Computed values

sublimation 1/2 Er2(OtBu)2(C5H5)4(s) → ErC14H19O(g), crystalline molecular solid, P21/c symmetry, primitive-cell Z = 2 by r²SCAN+rVV10//rev-vdW-DF2 (remark: the same calculation in rev-vdW-DF2 missed its lab check on differences between like compounds) → static sublimation energy (no vibrations) 194.7 kJ/mol, sublimation enthalpy at 298 K 185.4 kJ/mol
sublimation 1/2 V2(OiPr)8(s) → VC12H28O4(g), molecular crystal, space group P-1, Z = 1 in the primitive cell by PBE0-D4//rev-vdW-DF2 (remark: the same calculation in rev-vdW-DF2 missed its lab check on differences between like compounds) → static sublimation energy (no vibrations) 107.1 kJ/mol, sublimation enthalpy at 298 K 102.6 kJ/mol
solid Ba(C17H29)2(thf) (C17H29 has SMILES CC(C)(C)c1cc(C(C)(C)C)[c-](C(C)(C)C)c1), crystalline molecular solid, P21/c symmetry, primitive-cell Z = 4 by PBE0-D4//rev-vdW-DF2 (remark: the same calculation in rev-vdW-DF2 missed its lab check on differences between like compounds) → static sublimation energy (no vibrations) 144.6 kJ/mol, sublimation enthalpy at 298 K (estimated as the static energy minus 2RT) 139.6 kJ/mol, D4 dispersion part of the static sublimation energy 168.7 kJ/mol
solid Cr(C5H7O3)3 (C5H7O3 has SMILES COC(=O)C=C(C)[O-]), molecular solid, space group: P-1, formula units per primitive cell: 2, packing: hypothetical, from the Al analog by r²SCAN-D4//rev-vdW-DF2 (remark: the same calculation in rev-vdW-DF2 missed its lab check on differences between like compounds) → static sublimation energy (no vibrations) 134.8 kJ/mol, sublimation enthalpy at 298 K 129.7 kJ/mol, D4 dispersion part of the static sublimation energy 80.0 kJ/mol
the sublimation 1/3 Ag3(C5ClF6N2)3(s) → AgC5ClF6N2(g) (C5ClF6N2 has SMILES FC(F)(F)c1n[n-]c(C(F)(F)F)c1Cl), molecular crystal, space group Pbca, 8 formula units per primitive cell, an ordered model of a disordered crystal by rev-vdW-DF2 (remark: this method missed its lab check on differences between like compounds; this functional's sublimation energies depend on the pseudopotentials) → static sublimation energy (no vibrations) 250.9 kJ/mol, sublimation enthalpy at 298 K (estimated as the static energy minus 2RT) 246.0 kJ/mol
solid Sn(S2CNEt2)4, crystalline molecular solid, C2/c symmetry, primitive-cell Z = 2 by PBE0-D4//rev-vdW-DF2 (remark: the same calculation in rev-vdW-DF2 missed its lab check on differences between like compounds) → static sublimation energy (no vibrations) 225.5 kJ/mol, sublimation enthalpy at 298 K 221.4 kJ/mol, D4 dispersion part of the static sublimation energy 228.3 kJ/mol
solid Ce(C13H32N3Si2)(hmds)2 (C13H32N3Si2 has SMILES CC(C)N=C([N-]C(C)C)N([Si](C)(C)C)[Si](C)(C)C), crystalline molecular solid, P21/c symmetry, primitive-cell Z = 4 by rev-vdW-DF2 (remark: this method missed its lab check on differences between like compounds; this functional's sublimation energies depend on the pseudopotentials) → static sublimation energy (no vibrations) 165.8 kJ/mol, sublimation enthalpy at 298 K (estimated as the static energy minus 2RT) 160.8 kJ/mol, energy to separate the crystal into unrelaxed molecules 180.7 kJ/mol, energy change of a free molecule on relaxing from its shape in the crystal -14.9 kJ/mol
solid Dy(C17H29)2(BH4) (C17H29 has SMILES CC(C)(C)c1cc(C(C)(C)C)[c-](C(C)(C)C)c1), crystalline molecular solid, C2/c symmetry, primitive-cell Z = 2 by PBE0-D4//rev-vdW-DF2 (remark: the same calculation in rev-vdW-DF2 missed its lab check on differences between like compounds) → static sublimation energy (no vibrations) 130.4 kJ/mol, sublimation enthalpy at 298 K (estimated as the static energy minus 2RT) 125.5 kJ/mol, D4 dispersion part of the static sublimation energy 158.8 kJ/mol
solid Os(C20H28) (C20H28 has SMILES CC(C)(C)C([c-]1cccc1)C([c-]1cccc1)C(C)(C)C), molecular crystal, space group Pbca, 8 formula units per primitive cell, hypothetical packing copied from the Ru analogue by r²SCAN+rVV10//rev-vdW-DF2 (remark: the same calculation in rev-vdW-DF2 missed its lab check on differences between like compounds) → static sublimation energy (no vibrations) 137.3 kJ/mol, sublimation enthalpy at 298 K (estimated as the static energy minus 2RT) 132.3 kJ/mol
solid Mn(C7H11)(PMe3)(CO)2 (C7H11 has SMILES C=C(C)[CH-]C(=C)C), molecular crystal, space group Pnma, Z = 4 by PBE0-D4//rev-vdW-DF2 (remark: the same calculation in rev-vdW-DF2 missed its lab check on differences between like compounds) → static sublimation energy (no vibrations) 95.3 kJ/mol, sublimation enthalpy at 298 K 89.1 kJ/mol, D4 dispersion part of the static sublimation energy 105.9 kJ/mol
solid Ti(C15H39N4Si3)(NHtBu) (C15H39N4Si3 has SMILES C[Si](C)(C)[N-]CCN(CC[N-][Si](C)(C)C)CC[N-][Si](C)(C)C), molecular crystal, space group Cc, 2 formula units per primitive cell, hypothetical packing copied from the Zr analogue, an ordered model of a disordered crystal by PBE0-D4//rev-vdW-DF2 (remark: the same calculation in rev-vdW-DF2 missed its lab check on differences between like compounds) → static sublimation energy (no vibrations) 115.2 kJ/mol, sublimation enthalpy at 298 K 112.6 kJ/mol, D4 dispersion part of the static sublimation energy 138.9 kJ/mol
the sublimation Ga2(C12H27O4Si)2(Me)4(s) → Ga2(C12H27O4Si)2(Me)4(g) (C12H27O4Si has SMILES CC(C)(C)O[Si]([O-])(OC(C)(C)C)OC(C)(C)C), molecular crystal, space group Pnn2, 2 formula units per primitive cell, hypothetical packing copied from the Al analogue by rev-vdW-DF2 (remark: this method missed its lab check on differences between like compounds; this functional's sublimation energies depend on the pseudopotentials) → static sublimation energy (no vibrations) 160.1 kJ/mol, sublimation enthalpy at 298 K (estimated as the static energy minus 2RT) 155.1 kJ/mol, energy to separate the crystal into unrelaxed molecules 167.9 kJ/mol, energy change of a free molecule on relaxing from its shape in the crystal -7.8 kJ/mol